[DFT (PBE)] SrFeCO2 (P4/mmm), spins alternating (100) planes: computed band gap = 0.00 eV